N_O defect near the interface between amorphous HfO2 and the amorphous InGaZn4O7 beneath it, in the amorphous InGaZn4O7, 2.7 Å away from interface 1 | TASK (remark: one site in one model; the glass itself may hold the carrier; includes a wider rearrangement of the stack; an unsure charge correction; its depth differs with its charge; the same calculation in HSE06 missed its lab check) | +5/+4 trap level above the valence band edge of amorphous InGaZn4O7 1.41 eV